DFT results

H-passivated 2×1 Si(100) surface with each dimer atom capped by a single H, recoil ejection of H from the surface, H recoil of 4.711 eV, one trajectory, polar 50° from the outward normal, azimuth random among open directions, H outermost with 1 H-Si bond to the surface, 1.18 nm² cell, 0 K / r2SCAN molecular dynamics / maximum restoring force on the H atom 2.57 eV/Å / height gained by the hydrogen atom at the force maximum 0.39 Å / exit angle relative to the surface normal as the hydrogen breaks free 76 degrees / lateral translational energy of H upon detachment from the surface 1.07 eV / total kinetic energy of the slab atoms at the moment the H comes clear 0.03 eV / Δr$_{max}$ of the slab atoms as the ejected H comes clear 0.09 Å